With r²SCAN+rVV10, we obtain for the (0001) surface plane of trigonal cadmium hydroxyfluoride (space group No. 164) an ionisation potential from a semi-local functional of 8.31 eV and a semi-local DFT electron affinity (EA) of 5.58 eV.